Crystal; Space group; System; Method; Shortest P–Zn separation, defect charge 0 [Å]; off-center distance of the P dopant, charge state 0 [Å]
zinc-blende ZnS; F-43m; P on S's site; r²SCAN; 2.29; 0.04